{"formula": "Al solute at the Σ9(114)[1-10] STGB in bcc Mo", "case": "0.84 nm² per solute atom", "xc": "DFT (r2SCAN)", "remark": "not checked against measurements", "free-surface segregation energy, ΔE_seg^FS, relative to substitutional solute in bulk Mo, with the solute where cleavage leaves it (negative = segregation favored) [eV]": -1.15}